According to r²SCAN, MgPd3Au4 (space group C222) has a L* (CIELAB colour) of 81, a CIE 1976 a* coordinate of 1, a yellowness (b*) of 5 and a metric chroma C*ab of 5.
According to r²SCAN, PdCuAg (space group C2/m) has a L* (CIELAB colour) of 81, a CIE 1976 a* coordinate of 2, a yellowness (b*) of 7 and a metric chroma C*ab of 7.
According to r²SCAN, orthorhombic SrPtSi2 (space group No. 63) has a L* (CIELAB colour) of 71, a CIE 1976 a* coordinate of 3, a yellowness (b*) of 5 and a metric chroma C*ab of 6.
At the r²SCAN level, BaIn6 (space group P4/nbm) shows a L* (CIELAB colour) of 84, a CIE 1976 a* coordinate of -1, a yellowness (b*) of -2 and a metric chroma C*ab of 2.
At the r²SCAN level, tetragonal Ca2Pt4Ge3Bi (space group No. 115) shows a L* (CIELAB colour) of 79, a CIE 1976 a* coordinate of -1, a yellowness (b*) of 17 and a metric chroma C*ab of 17.
At the r²SCAN level, trigonal Ca3Pt2Zn2As4 (space group No. 164) shows a L* (CIELAB colour) of 62, a CIE 1976 a* coordinate of 8, a yellowness (b*) of -5 and a metric chroma C*ab of 9.
At the r²SCAN level, orthorhombic ZrTaRh2 (space group No. 38) shows a L* (CIELAB colour) of 78, a CIE 1976 a* coordinate of -2, a yellowness (b*) of 3 and a metric chroma C*ab of 4.
According to r²SCAN, orthorhombic Au4Sn3Bi (space group No. 65) has a L* (CIELAB colour) of 92, a CIE 1976 a* coordinate of -1, a yellowness (b*) of -3 and a metric chroma C*ab of 3.
At the r²SCAN level, Sc2MgAl5 (space group Amm2) shows a L* (CIELAB colour) of 82, a CIE 1976 a* coordinate of -1, a yellowness (b*) of 1 and a metric chroma C*ab of 2.
At the r²SCAN level, orthorhombic Ba2Pd2Sn (space group No. 43) shows a L* (CIELAB colour) of 76, a CIE 1976 a* coordinate of 3, a yellowness (b*) of 9 and a metric chroma C*ab of 9.
According to r²SCAN, tetragonal YPd2Sn2 (space group No. 139) has a L* (CIELAB colour) of 71, a CIE 1976 a* coordinate of 5, a yellowness (b*) of 6 and a metric chroma C*ab of 8.
According to r²SCAN, orthorhombic Ta2C (space group No. 58) has a L* (CIELAB colour) of 75, a CIE 1976 a* coordinate of 2, a yellowness (b*) of 1 and a metric chroma C*ab of 2.
At the r²SCAN level, hexagonal Zr6Bi2Sb (space group No. 189) shows a L* (CIELAB colour) of 77, a CIE 1976 a* coordinate of 2, a yellowness (b*) of 16 and a metric chroma C*ab of 16.
According to r²SCAN, monoclinic Y2Ni2Si2C (space group No. 12) has a L* (CIELAB colour) of 71, a CIE 1976 a* coordinate of 1, a yellowness (b*) of 2 and a metric chroma C*ab of 2.
According to r²SCAN, hexagonal Sc3PdGa3Ge2 (space group No. 189) has a L* (CIELAB colour) of 77, a CIE 1976 a* coordinate of 2, a yellowness (b*) of -2 and a metric chroma C*ab of 3.
At the r²SCAN level, tetragonal HfTiSb (space group No. 129) shows a L* (CIELAB colour) of 77, a CIE 1976 a* coordinate of -1, a yellowness (b*) of 6 and a metric chroma C*ab of 6.
At the r²SCAN level, tetragonal Sr2Ni3RhSb4 (space group No. 115) shows a L* (CIELAB colour) of 71, a CIE 1976 a* coordinate of 5, a yellowness (b*) of 8 and a metric chroma C*ab of 9.
According to r²SCAN, tetragonal MgTiAl2 (space group No. 123) has a L* (CIELAB colour) of 77, a CIE 1976 a* coordinate of 0.00, a yellowness (b*) of 1 and a metric chroma C*ab of 1.
According to r²SCAN, Y2Ni12P7 (space group P-3) has a L* (CIELAB colour) of 74, a CIE 1976 a* coordinate of 3, a yellowness (b*) of 4 and a metric chroma C*ab of 5.
According to r²SCAN, tetragonal BaAu2Si (space group No. 122) has a L* (CIELAB colour) of 72, a CIE 1976 a* coordinate of 2, a yellowness (b*) of 3 and a metric chroma C*ab of 3.
At the r²SCAN level, orthorhombic HfRhAl (space group No. 62) shows a L* (CIELAB colour) of 77, a CIE 1976 a* coordinate of 1, a yellowness (b*) of 2 and a metric chroma C*ab of 2.
At the r²SCAN level, orthorhombic CaNi2In3 (space group No. 63) shows a L* (CIELAB colour) of 76, a CIE 1976 a* coordinate of 3, a yellowness (b*) of -1 and a metric chroma C*ab of 3.
According to r²SCAN, orthorhombic Rh4Pb5 (space group No. 69) has a L* (CIELAB colour) of 80, a CIE 1976 a* coordinate of 2, a yellowness (b*) of 5 and a metric chroma C*ab of 5.
According to r²SCAN, orthorhombic Y4PS3 (space group No. 65) has a L* (CIELAB colour) of 72, a CIE 1976 a* coordinate of 25, a yellowness (b*) of 64 and a metric chroma C*ab of 68.